First-principles data

Task: estimate the r²SCAN+rVV10//rev-vdW-DF2 result for the surface step Rh(CH2CHCH2)3* + H* → Rh(CH2CHCH2)2* + CH3CHCH2* on the (111) face of rhodium (remark: the same calculation in rev-vdW-DF2 missed its lab check; the barrier may be far too high, as the path may not begin at the reactant's lowest pose; only an estimate, as no saddle converged; the slab's lower magnetic state isn't used).
Answer: E_TS − E_IS, with the reactants adsorbed separately as the initial state 1.03 eV

Task: estimate the rev-vdW-DF2 result for the reaction Ir(EtCp)(chd)* + O* → Ir(EtCp)* + cyclo[CH(O)CHCH2CH2CHCH]* on Ir(100) (chd: 1,3-cyclohexadiene) (remark: this method missed its lab check; an adsorbed state has a lower form, perhaps behind a barrier; the path may rise further; only an estimate, as no saddle converged).
Answer: E_TS − E_IS, with the reactants adsorbed separately as the initial state 1.53 eV

Q: What does RPBE//rev-vdW-DF2 give for the reaction Ru(dmbd)(CO)3* + O* → Ru(dmbd)(CO)2* + CO2* on Ru(10-15) precovered with 5.9 O per nm² (1.69 nm² cell, dmbd: 2,3-dimethylbutadiene) (remark: the layer rearranges into a higher form than its reference, and a lower one may exist; the search may have missed a lower arrangement of the layer)?
A: The E_TS − E_IS, with the reactants adsorbed separately as the initial state is 1.34 eV.